With DFT-r2SCAN, we obtain for RaSiO3 (Cmc2_1) a static εr of 9.

Calculations on RbNbB2O6 (Pmn21) with DFT-r2SCAN yield a calculated density of 3.49 g/cm3, an energy above the convex hull of competing phases of -8 meV atom⁻¹ and a cohesive energy of the solid of 6.36 eV/atom.